According to DFT-r2SCAN, BaSr4Al5Sn [No. 187] has a reflectivity (450 nm) of 49 %, a reflectivity (550 nm) of 54 %, a reflectivity (633 nm) of 52 % and a reflectivity (650 nm) of 51 %.
At the DFT-r2SCAN level, CoNi3Ge4 [No. 6] shows a reflectivity (450 nm) of 47 %, a reflectivity (550 nm) of 52 %, a reflectivity (633 nm) of 54 % and a reflectivity (650 nm) of 54 %.
At the DFT-r2SCAN level, Zr6TaIr5 [No. 65] shows a reflectivity (450 nm) of 54 %, a reflectivity (550 nm) of 59 %, a reflectivity (633 nm) of 61 % and a reflectivity (650 nm) of 62 %.
According to DFT-r2SCAN, Hf3Al3C [No. 227] has a reflectivity (450 nm) of 50 %, a reflectivity (550 nm) of 48 %, a reflectivity (633 nm) of 45 % and a reflectivity (650 nm) of 45 %.
According to DFT-r2SCAN, SrCa2Mg3 [P4/mmm] has a reflectivity (450 nm) of 58 %, a reflectivity (550 nm) of 62 %, a reflectivity (633 nm) of 57 % and a reflectivity (650 nm) of 57 %.
According to DFT-r2SCAN, double perovskite Ba2LuIrO6 has a reflectivity (450 nm) of 22 %, a reflectivity (550 nm) of 21 %, a reflectivity (633 nm) of 18 % and a reflectivity (650 nm) of 17 %.
According to DFT-r2SCAN, Hf3NbZn2 [No. 123] has a reflectivity (450 nm) of 52 %, a reflectivity (550 nm) of 50 %, a reflectivity (633 nm) of 51 % and a reflectivity (650 nm) of 51 %.
At the DFT-r2SCAN level, Y2Ir3AuGe4 [No. 115] shows a reflectivity (450 nm) of 36 %, a reflectivity (550 nm) of 43 %, a reflectivity (633 nm) of 53 % and a reflectivity (650 nm) of 56 %.
At the DFT-r2SCAN level, CuAlSe2 [R3m] shows a reflectivity (450 nm) of 27 %, a reflectivity (550 nm) of 26 %, a reflectivity (633 nm) of 27 % and a reflectivity (650 nm) of 26 %.
According to DFT-r2SCAN, Ca3Zn4Ge4 [Immm] has a reflectivity (450 nm) of 53 %, a reflectivity (550 nm) of 48 %, a reflectivity (633 nm) of 43 % and a reflectivity (650 nm) of 42 %.
According to DFT-r2SCAN, W2RhIr [No. 25] has a reflectivity (450 nm) of 56 %, a reflectivity (550 nm) of 52 %, a reflectivity (633 nm) of 50 % and a reflectivity (650 nm) of 51 %.
According to DFT-r2SCAN, SrAuZn2Ga [No. 44] has a reflectivity (450 nm) of 66 %, a reflectivity (550 nm) of 68 %, a reflectivity (633 nm) of 70 % and a reflectivity (650 nm) of 71 %.
According to r2SCAN+U, Np2ClF6 [No. 71] has a reflectivity (450 nm) of 8 %, a reflectivity (550 nm) of 8 %, a reflectivity (633 nm) of 7 % and a reflectivity (650 nm) of 7 %.
According to DFT-r2SCAN, TiFe4Pt [No. 216] has a reflectivity (450 nm) of 53 %, a reflectivity (550 nm) of 61 %, a reflectivity (633 nm) of 61 % and a reflectivity (650 nm) of 62 %.
At the DFT-r2SCAN level, CaPd2 [No. 194] shows a reflectivity (450 nm) of 53 %, a reflectivity (550 nm) of 52 %, a reflectivity (633 nm) of 51 % and a reflectivity (650 nm) of 53 %.
According to DFT-r2SCAN, Ag3In [No. 12] has a reflectivity (450 nm) of 73 %, a reflectivity (550 nm) of 75 %, a reflectivity (633 nm) of 76 % and a reflectivity (650 nm) of 76 %.
According to DFT-r2SCAN, Cu9S5 [R-3m] has a reflectivity (450 nm) of 27 %, a reflectivity (550 nm) of 32 %, a reflectivity (633 nm) of 32 % and a reflectivity (650 nm) of 31 %.
At the DFT-r2SCAN level, Li8La7Ge10 [Cmmm] shows a reflectivity (450 nm) of 46 %, a reflectivity (550 nm) of 46 %, a reflectivity (633 nm) of 45 % and a reflectivity (650 nm) of 45 %.
According to r2SCAN+rVV10, Rb2Po5 [No. 12] has a reflectivity (450 nm) of 46 %, a reflectivity (550 nm) of 44 %, a reflectivity (633 nm) of 43 % and a reflectivity (650 nm) of 44 %.
According to DFT-r2SCAN, Rh2IrZn9 [No. 2] has a reflectivity (450 nm) of 49 %, a reflectivity (550 nm) of 53 %, a reflectivity (633 nm) of 55 % and a reflectivity (650 nm) of 56 %.
At the DFT-r2SCAN level, ordered Zr0.5Ti0.5Ta [No. 216] shows a reflectivity (450 nm) of 44 %, a reflectivity (550 nm) of 41 %, a reflectivity (633 nm) of 52 % and a reflectivity (650 nm) of 55 %.
At the DFT-r2SCAN level, ZrCoPdZn [No. 216] shows a reflectivity (450 nm) of 45 %, a reflectivity (550 nm) of 53 %, a reflectivity (633 nm) of 50 % and a reflectivity (650 nm) of 50 %.
According to DFT-r2SCAN, Ta5P4 [I4/m] has a reflectivity (450 nm) of 43 %, a reflectivity (550 nm) of 47 %, a reflectivity (633 nm) of 50 % and a reflectivity (650 nm) of 50 %.
According to DFT-r2SCAN, Zr10Ge6C [No. 162] has a reflectivity (450 nm) of 47 %, a reflectivity (550 nm) of 47 %, a reflectivity (633 nm) of 47 % and a reflectivity (650 nm) of 46 %.
At the DFT-r2SCAN level, Ba2CuAl7 [P-4m2] shows a reflectivity (450 nm) of 59 %, a reflectivity (550 nm) of 58 %, a reflectivity (633 nm) of 58 % and a reflectivity (650 nm) of 58 %.
At the DFT-r2SCAN level, BaPd2In9 [No. 191] shows a reflectivity (450 nm) of 74 %, a reflectivity (550 nm) of 74 %, a reflectivity (633 nm) of 74 % and a reflectivity (650 nm) of 75 %.
According to DFT-r2SCAN, Ti4Ir3Zn [No. 69] has a reflectivity (450 nm) of 47 %, a reflectivity (550 nm) of 53 %, a reflectivity (633 nm) of 56 % and a reflectivity (650 nm) of 56 %.
At the r2SCAN+rVV10 level, LiTlTeSe3 [No. 63] shows a reflectivity (450 nm) of 49 %, a reflectivity (550 nm) of 56 %, a reflectivity (633 nm) of 56 % and a reflectivity (650 nm) of 55 %.
According to DFT-r2SCAN, Zr2Ni14Si3 [No. 166] has a reflectivity (450 nm) of 59 %, a reflectivity (550 nm) of 63 %, a reflectivity (633 nm) of 65 % and a reflectivity (650 nm) of 66 %.
According to DFT-r2SCAN, Mg8PdIn2 [No. 71] has a reflectivity (450 nm) of 77 %, a reflectivity (550 nm) of 76 %, a reflectivity (633 nm) of 75 % and a reflectivity (650 nm) of 74 %.
At the DFT-r2SCAN level, Sm9Sb5O5 [P4/n] shows a reflectivity (450 nm) of 36 %, a reflectivity (550 nm) of 37 %, a reflectivity (633 nm) of 33 % and a reflectivity (650 nm) of 32 %.
According to DFT-r2SCAN, Sr2Zn5Ga [Cmcm] has a reflectivity (450 nm) of 53 %, a reflectivity (550 nm) of 67 %, a reflectivity (633 nm) of 66 % and a reflectivity (650 nm) of 66 %.